{"compound": "Ag₂Bi₂S₆U", "space_group": "#12", "method": "r²SCAN+rVV10 shifted to the HSE06 gap", "long-wavelength limit of the optical refractive index n∞": 3.09, "high-frequency dielectric constant": 9.54, "refractive index at 589 nm": 3.47, "optical anisotropy Δn in the long-wavelength limit": 0.440, "optical anisotropy Δn (589 nm)": 0.741, "threshold energy for direct absorption of 1 per micrometer [eV]": 1.89}
{"compound": "Ba₃Bi₆CaSe₁₃", "space_group": "#11", "method": "r²SCAN+rVV10", "electric field gradient Vzz at Ca [×10²¹ V/m²]": 0.87, "EFG asymmetry parameter η at the Ca site": 0.36, "magnitude of CQ(Ca) [MHz]": 0.857, "frequency of the uppermost Ca NQR line [MHz]": 0.181}
{"compound": "URuSb2", "space_group": "P4/nmm", "method": "r²SCAN", "intraband plasma frequency [eV]": 2.86, "root-mean-square Fermi velocity [×10⁵ m/s]": 3.25, "ρ·λ [×10⁻¹⁶ Ω m²]": 24.3, "lowest plasma frequency ωp [eV]": 1.62, "maximum Drude plasma frequency [eV]": 3.31, "product of bulk resistivity and mean free path (ρ0λ) along the optimal axis [×10⁻¹⁶ Ω m²]": 19.2}
{"compound": "rhombohedral Bi₂Te₃", "space_group": "#166", "method": "r²SCAN+rVV10", "electric field gradient Vzz at Bi [×10²¹ V/m²]": 3.10, "EFG asymmetry parameter η at the Bi site": 0.00, "magnitude of CQ(Bi) [MHz]": 31.7, "frequency of the uppermost Bi NQR line [MHz]": 5.28}
{"compound": "F₃FeLi", "space_group": "#11", "method": "r²SCAN+U shifted to the HSE06 gap", "refractive index (589 nm, 12° from c)": 1.48, "nb(589 nm)": 1.49, "principal refractive index at 589 nm (12° from a)": 1.50}
{"compound": "Hg₂Se₂U", "space_group": "#12", "method": "HSE", "computed energy band gap [eV]": 0.00}
{"compound": "RbCr(PO4)2", "space_group": "P-3", "method": "r²SCAN+U", "volume per atom [Å³/atom]": 14.2}
{"compound": "Al₅Cu₅Eu₂", "space_group": "#47", "method": "r²SCAN", "computed energy band gap [eV]": 0.00}
{"compound": "AlF₆InMn", "space_group": "#149", "method": "r²SCAN+U", "per-atom electron population of the occupied Mn(3d) states": 5.1, "mean energy of the filled manganese 3d states measured from the valence band edge [eV]": -2.02, "per-atom electron population of the occupied In(5s) states": 1.9, "mean energy of the filled indium 5s states measured from the valence band edge [eV]": -1.05, "per-atom electron population of the occupied In(5p) states": 0.3, "mean energy of the filled indium 5p states measured from the valence band edge [eV]": -4.76}
{"compound": "F₅FrNiOTi", "space_group": "#74", "method": "r²SCAN+U", "Bader volume averaged over Fr sites [Å³]": 39.6, "Bader volume averaged over Ni sites [Å³]": 8.7, "Bader volume averaged over Ti sites [Å³]": 6.6, "Bader volume averaged over O sites [Å³]": 15.0, "Bader volume averaged over F sites [Å³]": 13.8}
{"compound": "NiIrZn2", "space_group": "P4/mmm", "method": "r²SCAN", "remark": "metallic, and in good metals electrons carry most of the heat", "Wiedemann–Franz estimate of κe at room temperature [W/mK]": 160, "bulk-to-shear modulus ratio": 2.39, "speed of sound (longitudinal) [km s⁻¹]": 5.00, "transverse sound velocity [km s⁻¹]": 2.59, "mean sound speed [km s⁻¹]": 2.90, "Debye characteristic temperature [K]": 370, "minimal lattice thermal conductivity (k_min) [W/mK]": 1.0}
{"compound": "YbS2Cl2", "space_group": "P-1", "method": "r²SCAN+rVV10", "spin polarization P of the electric current [%]": 64}
{"compound": "Y2Pt3ZnGe4", "space_group": "P-4m2", "method": "r²SCAN", "intraband plasma frequency [eV]": 4.82, "root-mean-square Fermi velocity [×10⁵ m/s]": 7.78, "ρ·λ [×10⁻¹⁶ Ω m²]": 16.9, "lowest plasma frequency ωp [eV]": 4.31, "maximum Drude plasma frequency [eV]": 5.06, "product of bulk resistivity and mean free path (ρ0λ) along the optimal axis [×10⁻¹⁶ Ω m²]": 15.5}
{"compound": "VCo8", "space_group": "I4/mmm", "method": "r²SCAN", "E_form [eV atom⁻¹]": 0.01}
{"compound": "Zr2Fe3Ni4", "space_group": "C2/m", "method": "r²SCAN", "volume per atom [Å³/atom]": 13.3}
{"compound": "C7H8ClNO6", "space_group": "P-1", "method": "r²SCAN+rVV10", "C44 [GPa]": 4.4, "C55 [GPa]": 7.2, "C66 [GPa]": 17.1, "C14 [GPa]": 0.5, "C15 [GPa]": -4.4, "C16 [GPa]": 10.4}
{"compound": "CCsN₇", "space_group": "#19", "method": "HSE", "computed energy band gap [eV]": 4.59}
{"compound": "ordered Ba₀.₂₅Ca₀.₇₅Se", "space_group": "#194", "method": "r²SCAN+rVV10", "B0 [GPa]": 49}
{"compound": "GaZr₃", "space_group": "#139", "method": "r²SCAN", "PDOS(EF) of zirconium 4d orbitals per eV per atom of Zr": 0.85, "PDOS(EF) of gallium 4s orbitals per eV per atom of Ga": 0.045, "PDOS(EF) of gallium 4p orbitals per eV per atom of Ga": 0.38}
{"compound": "CsFe₂I₈Mg", "space_group": "#1", "method": "r²SCAN+U+rVV10", "MFA critical temperature Tc [K]": 19, "paramagnetic Curie–Weiss temperature [K]": -42, "bandwidth of spin-wave excitations [meV]": 3.6, "maximum magnon velocity v_max [km s⁻¹]": 1.3}
{"compound": "W2Rh3Pt3", "space_group": "Pm", "method": "r²SCAN", "NN Rh–Pt separation [Å]": 2.69, "NN W–Rh separation [Å]": 2.69, "closest Pt–Pt contact distance [Å]": 2.71}
{"compound": "Hf₂NbSi₂", "space_group": "#127", "method": "r²SCAN", "R(450 nm) [%]": 45, "R(550 nm) [%]": 47, "R(633 nm) [%]": 49, "R(650 nm) [%]": 49}
{"compound": "La₂Se₄Y₃", "space_group": "#71", "method": "r²SCAN+rVV10", "electric field gradient Vzz at La [×10²¹ V/m²]": -7.43, "EFG asymmetry parameter η at the La site": 0.22, "magnitude of CQ(La) [MHz]": 37.0, "frequency of the uppermost La NQR line [MHz]": 7.90}
{"compound": "AgO₆V₂", "space_group": "#15", "method": "r²SCAN", "volume per atom [Å³/atom]": 14.9}